Calculated properties

Compound  Space group  System  Theory  Result
GaRu8  I4/mmm  -  r2SCAN  volume 13.7 Å³/atom
Ag3CuNa2Cl6  C2  (100) biaxial strain, ε∥ = -3.6%, ε⊥ = 0  r2SCAN  calculated smallest direct gap 1.283 eV
ordered Ga0.25Al0.75Sb0.75As0.25  R3m  -  vdW-DF3-opt1  formation energy -0.24 eV/atom
Pt3Pd3GeSi2  P-6  -  SevenNet-0 (machine-learned potential)  lowest optical phonon at the zone centre (negative if imaginary) 38.75 cm⁻¹
ordered In0.2Ga0.6Al0.2As  R3m  -  B3LYP  calculated band gap 0.78 eV
Ga4AlNPAs3  Cm  -  HSE06  volume 19.6 Å³/atom
Al5P2As2Sb  R3m  -  vdW-DF3-opt2  electron effective mass 0.33 m_e
TaLiN2  I-42d  -  PBEsol  shear modulus (Hill average) 43.53 GPa; Young's modulus (Hill average) 110.3 GPa; elastic constant C11 109.2 GPa; elastic constant C12 42.57 GPa; elastic constant C13 71.37 GPa